Computed values

Q: What does DFT (r2SCAN) give for Ta4NiP in P4/nbm, tetragonal?
A: The calculated band-gap energy is 0.0 eV.

Q: What does DFT (r2SCAN) give for ZrWSi in P4/nmm?
A: The calculated band-gap energy is 0.0 eV.